Calculated properties

At the PBEsol level, FeMnBa2O6 (No. 123) ((001) in-plane biaxial strain of +2%) (remark: doubtful) shows an E(ε) − E(0) of 8.111 meV per atom.
According to PBEsol, Tc2ThSi2 (No. 139) (ε_biax = +1.6% in the (001) plane, all other strains zero) has a density of states within about 0.2 eV of the Fermi energy of 0.972 states/eV per atom and a ⟨σ_∥⟩ (tension positive) of 5.084 GPa.
At the PBE+D3(BJ) level, Au2Cs2Br5Cl (No. 42) (ε_biax = +3% in the (001) plane, all other strains zero) shows a calculated energy gap of 0.96 eV.
According to revPBE, Ru2TaTi (No. 225) (at a pressure of 3 GPa) has a mean atomic volume of 15.4 Å³ per atom.
At the r²SCAN level, HfPbLa2O6 (No. 148) shows an effective mass of electrons of 1.93 m_e.
According to PBEsol, CdTi2Si (No. 47) (strained +1.8% in shear between [010] and [100]) has an average nearest-neighbor distance ⟨d_NN⟩ of 2.712 Å, a shortest Cd nearest-neighbour distance of 2.858 Å and a longest Cd bond length in the first coordination shell of 2.929 Å.
According to PET-MAD-S 1.6 (machine-learned potential), InGaAsSb (Pmm2) (-1.2% biaxial strain in the (001) plane) has a wavenumber of the lowest-lying optical phonon at the Brillouin zone centre (negative if imaginary) of 56.38 cm^-1.
At the GFN1-xTB (tight binding) level, alpha-Si3N4 (P31c) (+0.75% biaxial strain in the (0001) plane) shows an E(ε) − E(0) of 1.389 meV per atom and a ⟨σ_∥⟩ (tension positive) of 2.616 GPa.
According to r²SCAN, Ge3Si (P-4m2) has a ΔE_f of 0.01 eV per atom.
According to r²SCAN, ScIn4SbAs5N (No. 156) has a ΔE_f of -0.20 eV per atom.
At the rigid-ion Morse (force field) level, iron(III) oxide (No. 167) (uniaxially strained by +2% along [11-20]) shows an E(ε) − E(0) of 3.399 meV per atom and a longitudinal stress in uniaxial tension (+) or compression (−) of 5.793 GPa.
At the vdW-DF-cx level, CdLiH2 (No. 123) (at a pressure of 5 GPa) shows a mean atomic volume of 10.6 Å³ per atom.